First-principles data

[r²SCAN+U] CsBa2Cr2F11 (space group I4/mmm), (001) surface, ending in CsF over Cr, from the bulk band edges: ionization potential = 5.74 eV
[r²SCAN+rVV10] V2P4S13 (space group P-1), (001) surface, ending in P over S and 2 S, from the bulk band edges: ionization potential = 5.68 eV
[HSE06] VGaMg₂N₄ (space group Pmn2₁), (110)-oriented surface, top layer Ga, then N, from the bulk band edges: ionization potential = 5.54 eV
[HSE06] Ca3MgTe4 (space group P4/mmm), (111) surface, ending in half a plane of MgTe over CaTe, from the bulk band edges: ionization potential = 4.98 eV
[HSE06] MgZn3S4 (space group P-43m), (210) surface, ending in half a plane of Zn over half a plane of S, Zn (out of MgZn) and 2 S, from the bulk band edges: ionization potential = 6.60 eV
[r²SCAN+rVV10] Ca4Sb2S (space group I-42d), (001) surface, ending in half a plane of S over 2 Ca, from the bulk band edges: ionization potential = 3.71 eV
[HSE06] ordered In₀.₈₇₅Al₀.₁₂₅As (space group F4̄3m), (110)-oriented surface, top layer As, then In₄As₂, from the bulk band edges: ionization potential = 5.26 eV
[r2SCAN] ordered Mg₀.₅Zn₀.₅O (space group R3̄m), (112̄0)-oriented surface, top layer MgZnO₂, then MgZnO₂, from the bulk band edges: ionization potential = 5.60 eV
[r²SCAN+U] Y₂CoS₂O₁₄Te₂ (space group P1̄), (010)-oriented surface, top layer O, then O and OTe, from the bulk band edges: ionization potential = 6.95 eV
[HSE06] ordered GeSe₀.₂₅S₀.₇₅ (space group P1̄), (11̄2)-oriented surface, top layer SeS, then 2 S, from the bulk band edges: ionization potential = 5.53 eV
[HSE06] delafossite AlCuO₂ (space group R3̄m), (011̄2)-oriented surface, top layer O, then CuAl, from the bulk band edges: ionization potential = 5.76 eV
[r2SCAN] LiEu₂CN₂Br₃ (space group Fd3̄m), (100)-oriented surface, top layer half a plane of Br, then Br, from the bulk band edges: ionization potential = 3.40 eV
[r2SCAN] Ca₃Ge₂As₄ (space group P2₁/c), (101̄)-oriented surface, top layer Ge, then Ge and CaAs₂, from the bulk band edges: ionization potential = 4.23 eV
[r2SCAN] Sn3GeO5 (space group P21), (101) surface, ending in Sn over Sn and 2 O, from the bulk band edges: ionization potential = 5.03 eV
[HSE06] orthorhombic YLaO₃, (001)-oriented surface, top layer 2 O, then O, from the bulk band edges: ionization potential = 6.20 eV
[r²SCAN+rVV10] AgNO₂ (space group Imm2), (100)-oriented surface, top layer AgNO₂, then AgNO₂, from the bulk band edges: ionization potential = 5.72 eV
[HSE06] Ba2Ta6O15(TeO3)2 (space group C2/m), (20-1) surface, ending in half a plane of O over O, from the bulk band edges: ionization potential = 8.44 eV
[r²SCAN+rVV10] In₃Cu₃SiSe₈ (space group P4̄), (102)-oriented surface, top layer Se, then Cu and CuSiSe, from the bulk band edges: ionization potential = 5.42 eV
[HSE06] SnInBa₂ (space group P2₁/m), (100)-oriented surface, top layer Sn, then Ba, from the bulk band edges: ionization potential = 3.07 eV
[HSE06] SnAg₃P₇ (space group P2₁/m), (010)-oriented surface, top layer Ag, then 2 P, from the bulk band edges: ionization potential = 5.28 eV
[HSE06] ordered Hg₀.₂₅Zn₀.₇₅Te (space group Pmn2₁), (110)-oriented surface, top layer HgTe, then ZnTe, from the bulk band edges: ionization potential = 5.44 eV
[r2SCAN] U₂PdS₄ (space group Fdd2), (111)-oriented surface, top layer half a plane of U, then S, from the bulk band edges: ionization potential = 4.16 eV
[HSE06] CdZnGe2As4 (space group I-4), (110) surface, ending in CdGeAs2 over As, from the bulk band edges: ionization potential = 5.17 eV
[HSE06] catamarcaite Cu₆GeWS₈, (101̄1)-oriented surface, top layer 2 S, then Cu, from the bulk band edges: ionization potential = 6.61 eV